Calculations on Co2RuIr intermetallic [I-4m2, tetragonal] with r²SCAN yield an electron occupation of the 3d subshell per cobalt atom of 7.7, a DOS-weighted average of E − EF over occupied Co 3d states of -2.71 eV, an electron occupation of the 4d subshell per ruthenium atom of 7.3, a DOS-weighted average of E − EF over occupied Ru 4d states of -3.30 eV, an electron occupation of the 5d subshell per iridium atom of 7.9 and a DOS-weighted average of E − EF over occupied Ir 5d states of -3.76 eV.